crystal	case	theory	remark	result
Ga2O3 in the amorphous phase	Ga atom (bonded to 5 O; 3.91 Å from the defect) (the higher in coupling of 2 such) at an O vacancy holding one H (charge +1; as H on metal; the missing O was bonded to 3 Ga; nearest metals Ga at 1.7 Å, Ga at 1.9 Å, Ga at 2.8 Å, Ga at 2.9 Å and Ga at 3.2 Å)	LAK on r2SCAN geometries	such values missed their lab check; a learned potential made the glass	⁷¹Ga QCC (C_Q) -19.4 MHz
amorphous Ga-Zn oxide (Ga:Zn = 1:2)	Ga atom (bonded to 4 O; 2.17 Å from the defect) at an O vacancy (charge +2; the missing O was bonded to 1 Ga and 2 Zn; nearest metals Zn at 1.9 Å, Ga at 2.2 Å, Zn at 2.6 Å, Ga at 3.2 Å and Ga at 3.9 Å)	HSE06 on r2SCAN geometries	such values missed their lab check; a learned potential made the glass; includes a lasting rearrangement of the glass	⁷¹Ga QCC (C_Q) 22.8 MHz
a-GaZnO (Ga:Zn = 2:1)	Ga atom (bonded to 5 O; 2.48 Å from the defect) at an O vacancy holding two H (charge +2; as one H on metal and a hydroxyl; the missing O was bonded to 2 Ga and 1 Zn; nearest metals Zn at 1.7 Å, Ga at 1.8 Å, Ga at 3.1 Å, Ga at 3.3 Å and Ga at 3.3 Å)	DFT-r2SCAN	such values missed their lab check; a learned potential made the glass; includes a lasting rearrangement of the glass	⁷¹Ga QCC (C_Q) 18.5 MHz; electric-field-gradient (EFG) asymmetry η 0.34
a-GaZnO (Ga:Zn = 5:1)	Ga atom (bonded to 5 O; 3.68 Å from the defect) at interstitial H (charge -1; as a hydroxyl; nearest metals Zn at 2.5 Å, Ga at 2.5 Å, Ga at 2.5 Å, Ga at 2.6 Å and Ga at 2.8 Å)	DFT-r2SCAN	such values missed their lab check; a learned potential made the glass; metals trap two of the electrons; includes a lasting rearrangement of the glass	⁷¹Ga QCC (C_Q) -16.2 MHz; electric-field-gradient (EFG) asymmetry η 0.46
a-InGaO (In:Ga = 1:2)	Ga atom (bonded to 5 O; 3.93 Å from the defect) at an O vacancy holding one H (charge -1; as H on metal; the missing O was bonded to 3 In and 1 Ga; nearest metals Ga at 1.8 Å, In at 2.2 Å, In at 2.4 Å, In at 2.7 Å and Ga at 2.8 Å)	HSE06 on r2SCAN geometries	such values missed their lab check; a learned potential made the glass; metals trap two of the electrons, and in HSE06 such forms are almost never as stable as charge +1; includes a lasting rearrangement of the glass	⁷¹Ga QCC (C_Q) -27.8 MHz
a-InGaO (In:Ga = 1:5)	Ga atom (bonded to 5 O; 3.59 Å from the defect) at an O vacancy holding one H (charge +1; as H on metal; the missing O was bonded to 3 Ga; nearest metals Ga at 1.8 Å, Ga at 2.0 Å, Ga at 2.1 Å, Ga at 3.1 Å and Ga at 3.6 Å)	LAK on r2SCAN geometries	such values missed their lab check; a learned potential made the glass	⁷¹Ga QCC (C_Q) 27.1 MHz
non-crystalline In–Ga–Zn oxide with [In]:[Ga]:[Zn] = 1:4:1	Ga atom (bonded to 5 O; 3.60 Å from the defect) at an O vacancy (charge +2; the missing O was bonded to 1 In and 3 Ga; nearest metals Ga at 2.1 Å, Ga at 2.2 Å, Ga at 2.3 Å, In at 2.5 Å and Ga at 3.1 Å)	HSE06 on r2SCAN geometries	such values missed their lab check; a learned potential made the glass; includes a lasting rearrangement of the glass	⁷¹Ga QCC (C_Q) 19.6 MHz
amorphous Ga-Zn oxide (Ga:Zn = 1:5)	Ga atom (bonded to 4 O; 2.53 Å from the defect) at interstitial H (charge +1; as a hydroxyl; nearest metals Zn at 2.5 Å, Ga at 2.5 Å, Zn at 2.5 Å, Zn at 2.6 Å and Zn at 2.7 Å)	DFT-r2SCAN	such values missed their lab check; a learned potential made the glass	⁷¹Ga QCC (C_Q) 26.7 MHz; electric-field-gradient (EFG) asymmetry η 0.64
a-InGaO (In:Ga = 1:1)	Ga atom (bonded to 5 O; to 4 O without the defect; 3.71 Å from the defect) at an O vacancy with one H 2.4 Å away (charge -1; as H on metal; the missing O was bonded to 1 In and 2 Ga; the metals nearest to the vacant site are Ga at 1.3 Å, In at 1.9 Å, Ga at 2.2 Å, Ga at 3.6 Å and In at 3.6 Å)	HSE06 on r2SCAN geometries	such values missed their lab check; a learned potential made the glass; metals trap two of the electrons, and in HSE06 such forms are almost never as stable as charge +1	⁷¹Ga QCC (C_Q) -13.7 MHz
a-InGaO (In:Ga = 3:1)	Ga atom (bonded to 4 O; 2.89 Å from the defect) at an O vacancy (charge 0; the missing O was bonded to 4 In; nearest metals In at 1.7 Å, In at 2.3 Å, In at 2.6 Å, In at 2.7 Å and Ga at 2.9 Å)	LAK on r2SCAN geometries	such values missed their lab check; a learned potential made the glass; it may ionize in a larger cell	⁷¹Ga QCC (C_Q) 21.7 MHz
a-InGaO (In:Ga = 2:1)	Ga atom (bonded to 5 O; 3.95 Å from the defect) at an O vacancy holding one H (charge +1; as H on metal; the missing O was bonded to 4 In; nearest metals In at 2.2 Å, In at 2.2 Å, In at 2.4 Å, In at 2.6 Å and In at 3.6 Å)	DFT-r2SCAN	such values missed their lab check; a learned potential made the glass	⁷¹Ga QCC (C_Q) -27.9 MHz; electric-field-gradient (EFG) asymmetry η 0.21
non-crystalline In–Ga–Zn oxide with [In]:[Ga]:[Zn] = 2:3:1	Ga atom (with a share of the trapped electrons; neighbours O at 1.96, 1.96 and 1.99 Å; nearest metal Zn at 2.32 Å; 2.84 Å from the defect) at interstitial H (charge -1; as a hydroxyl; nearest metals In at 2.6 Å, Ga at 2.8 Å, In at 2.9 Å, Ga at 3.0 Å and In at 3.1 Å)	HSE06 on r2SCAN geometries	such values missed their lab check; a learned potential made the glass; metals trap two of the electrons, and in HSE06 such forms are almost never as stable as charge +1; includes a lasting rearrangement of the glass	⁷¹Ga QCC (C_Q) -32.8 MHz; electric-field-gradient (EFG) asymmetry η 0.49